Calculated properties

CoTa (space group P4/mmm) / DFT (PBEsol) (remark: not the ground state) / mean atomic volume 14.1 Å³ per atom
ZnLaCd₄ (space group Pmma) / DFT (PBEsol) / mean atomic volume 22.3 Å³ per atom
Ga₆MoNb (space group P4/mmm) / DFT (PBEsol) / mean atomic volume 15.1 Å³ per atom
SnPb₅Se₆ (space group P-3m1), uniaxial [0001] strain of +3% / GFN1-xTB (tight binding) / mean atomic volume 25.4 Å³ per atom